{"compound": "ScAg2Au2", "space_group": "I4/m, #87", "system": "random solid solution", "method": "DFT-r2SCAN", "formation energy [eV per atom]": -0.43}
{"compound": "HfHTeCl", "space_group": "R3m", "method": "r²SCAN+rVV10", "formation energy [eV per atom]": -1.21}
{"compound": "Ag1 C2 O2", "space_group": "P2_1/c, #14", "method": "r²SCAN+rVV10", "formation energy [eV per atom]": -0.40}
{"compound": "AgGa0.875Al0.125Se2", "space_group": "I-42d, #122", "system": "random solid solution", "method": "DFT-r2SCAN", "formation energy [eV per atom]": -0.57}